Simulation summary

At the HSE06 level, a two-dimensional (2D) nanosheet of GaS shows a CBM depth below vacuum of 3.3 eV.
According to HSE06@PBE, a two-dimensional (2D) nanosheet of GeSb$_{2}$Te$_{4}$ (-1% uniaxial strain in its plane, at right angles to a shortest lattice vector) (remark: doubtful) has a CBM depth below vacuum of 4.0 eV.
According to rSCAN, a two-dimensional (2D) nanosheet of GeS (+3% biaxial strain in its plane) (remark: doubtful: it relaxed to a cell whose proportions differ from the given one's by over 8%) has a CBM depth below vacuum of 3.3 eV.
According to PBE0@PBE, a two-dimensional (2D) nanosheet of TlI (+3% biaxial strain in its plane) has a CBM depth below vacuum of 2.0 eV.
At the rSCAN level, a two-dimensional (2D) nanosheet of Hf$_{2}$Ti$_{2}$S$_{4}$TeSe$_{3}$ (remark: doubtful) shows a CBM depth below vacuum of 5.5 eV.
At the r2SCAN+D3(BJ) level, a two-dimensional (2D) nanosheet of PbSn$_{3}$O$_{4}$ (remark: doubtful) shows a CBM depth below vacuum of 2.8 eV.
At the LDA level, a two-dimensional (2D) nanosheet of SnBiSbTe$_{4}$ (+1% uniaxial strain in its plane, at right angles to a shortest lattice vector) shows a CBM depth below vacuum of 4.7 eV.
At the WC level, a two-dimensional (2D) nanosheet of InSb$_{3}$Se$_{6}$ (remark: doubtful) shows a CBM depth below vacuum of 4.7 eV.
At the PBE level, a two-dimensional (2D) nanosheet of In$_{2}$SeS (+1.2% biaxial strain in its plane) (remark: doubtful) shows a CBM depth below vacuum of 5.0 eV.
According to WC, a 2D sheet of Hf2TeSeS2 (biaxial strain ε∥ = +0.5%) has a CBM depth below vacuum of 4.9 eV.
At the LDA level, a two-dimensional (2D) nanosheet of MoSeTe (remark: doubtful) shows a CBM depth below vacuum of 4.4 eV.
At the HSE06@PBE level, a two-dimensional (2D) nanosheet of BAs shows a CBM depth below vacuum of 3.9 eV.
According to SCAN, a two-dimensional (2D) nanosheet of MoTe$_{2}$ has a CBM depth below vacuum of 3.7 eV.
According to LDA, a sheet of CdSeMoO6 (-1.5% biaxial strain in its plane) has a CBM depth below vacuum of 5.4 eV.
At the SCAN level, a two-dimensional (2D) nanosheet of SnCl$_{2}$ shows a CBM depth below vacuum of 4.3 eV.
At the PBE level, a two-dimensional (2D) nanosheet of W$_{3}$MoS$_{8}$ (-1% uniaxial strain in its plane, at right angles to a shortest lattice vector) shows a CBM depth below vacuum of 3.7 eV.
At the PBE level, a sheet of SnSSe (+1% biaxial strain in its plane) shows a CBM depth below vacuum of 5.1 eV.
According to PBE+D3(BJ), a two-dimensional (2D) nanosheet of Sn$_{2}$SSe$_{3}$ has a CBM depth below vacuum of 5.2 eV.
At the r²SCAN level, a sheet of HfSe2 (+2.4% uniaxial strain in its plane, at right angles to a shortest lattice vector) shows a CBM depth below vacuum of 4.9 eV.
According to SCAN, a two-dimensional (2D) nanosheet of BiSbSe$_{3}$ (+1% biaxial strain in its plane) has a CBM depth below vacuum of 5.2 eV.
According to PBE, a two-dimensional (2D) nanosheet of WS$_{2}$ (+2% uniaxial strain in its plane, at right angles to a shortest lattice vector, other dimensions held) has a CBM depth below vacuum of 4.1 eV.
According to SCAN, a two-dimensional (2D) nanosheet of WMoS$_{4}$ (+0.75% uniaxial strain along a shortest lattice vector) has a CBM depth below vacuum of 4.4 eV.
At the PBE level, a two-dimensional (2D) nanosheet of SnGeSe$_{2}$ (+2.4% biaxial strain in its plane) (remark: doubtful) shows a CBM depth below vacuum of 3.7 eV.
According to HSE06@PBE, a sheet of HfSn3S8 (+1% biaxial strain in its plane) has a CBM depth below vacuum of 5.6 eV.
According to PBE, a two-dimensional (2D) nanosheet of VS$_{2}$ (+1.5% uniaxial strain along a shortest lattice vector) has a CBM depth below vacuum of 5.8 eV.
At the HSE06@PBE level, a sheet of ZrS2 shows a CBM depth below vacuum of 4.8 eV.
At the PBE level, a two-dimensional (2D) nanosheet of Sn$_{3}$V$_{2}$O$_{8}$ (+3.6% biaxial strain in its plane) shows a CBM depth below vacuum of 3.5 eV.
At the SCAN level, a two-dimensional (2D) nanosheet of GeSb$_{2}$Se$_{4}$ (remark: doubtful) shows a CBM depth below vacuum of 4.7 eV.
At the PBE level, a two-dimensional (2D) nanosheet of MoS$_{2}$ shows a CBM depth below vacuum of 4.3 eV.
According to PW91, a sheet of Cu2WS2Se2 (-0.8% biaxial strain in its plane) (remark: doubtful) has a CBM depth below vacuum of 4.0 eV.
According to PBE0@PBE, a sheet of ZrSn3S8 has a CBM depth below vacuum of 5.3 eV.
According to PBE+D4, a two-dimensional (2D) nanosheet of GaSe (+1.6% biaxial strain in its plane) has a CBM depth below vacuum of 4.0 eV.